Computed values

formula & functional & remark & thermochemical threshold at 0 K [eV] \\
\hline
the gas-phase dissociative ionization e⁻ + ScCl2(OMe) → ScCl2⁺ + OCH3 + 2 e⁻ & ωB97M-V//ωB97X-D3(BJ) & not checked against measurements & 12.14 \\